Computed values

When a shorted capacitor of polar (Pca21) Hf0.5Zr0.5O2 (001) between Ta-ended TaN(111) electrodes (8 cation planes thick, ordered alloy, rock-salt TaN strained to fit the film, abrupt single-domain model, polarization counted from cubic fluorite, with 1 O added for each outermost cation at its top interface, polarized toward the top interface, at the interface that the polarization points away from) is calculated with r2SCAN+rVV10 (remark: not checked against measurements; an electrode reconstructed), the number of contacts per unit area between film O and electrode Ta atoms is 22.7 per nm², the shortest distance from a film oxygen atom to an electrode tantalum atom is 2.11 Å, the ⟨d⟩ of O(film)–Ta(electrode) contacts is 2.18 Å, the number of contacts per unit area between film Hf and electrode Ta atoms is 13.9 per nm², the shortest distance from a film hafnium atom to an electrode tantalum atom is 2.93 Å and the ⟨d⟩ of Hf(film)–Ta(electrode) contacts is 3.51 Å.